Computed values

With r²SCAN+D4, we obtain for silicon tetrafluoride (SiF4) [I-43m] a calculated band-gap energy of 8.89 eV.
Calculations on Hg2NaO2 [P-1] with DFT-HSE06 yield a calculated band-gap energy of 2.09 eV.
Calculations on Ti2MoMn [Fm-3m] with DFT-r2SCAN yield a calculated band-gap energy of 0.00 eV.
Calculations on K2BaO4 [I4/mmm] with DFT-HSE06 yield a calculated band-gap energy of 1.22 eV.
With DFT-HSE06, we obtain for Ag17CrK36Sb18 [P-1] a calculated band-gap energy of 1.52 eV.
With DFT-r2SCAN, we obtain for RhScB [P2/m] a calculated band-gap energy of 0.00 eV.
With DFT-r2SCAN, we obtain for Na3NiF6 [P21/c] a calculated band-gap energy of 0.81 eV.
With DFT-HSE06, we obtain for Cs3MgInSn3 [Pnma] a calculated band-gap energy of 0.89 eV.
With DFT-r2SCAN, we obtain for Zn2VHf [Fm-3m] a calculated band-gap energy of 0.00 eV.
With DFT-HSE06, we obtain for VZrNd2O6 [P21/c] (remark: 4f levels left out) a calculated band-gap energy of 2.38 eV.
With HSEsol, we obtain for Be4Ge5Sb6Te [F-43m] a calculated band-gap energy of 0.34 eV.
Calculations on V2IrO7 [Pa-3] with r²SCAN+rVV10 yield a calculated band-gap energy of 0.00 eV.
With DFT-HSE06, we obtain for Tc2Y2O7 [Fd-3m] a calculated band-gap energy of 2.86 eV.
Calculations on CuLaSrN2 [C2/m] with DFT-r2SCAN yield a calculated band-gap energy of 0.28 eV.
With DFT-r2SCAN, we obtain for Fe8Ge2Si9 [Cmmm] a calculated band-gap energy of 0.00 eV.
With DFT-HSE06, we obtain for Ta8Hf3Ba4O23 [P-3m1] a calculated band-gap energy of 0.54 eV.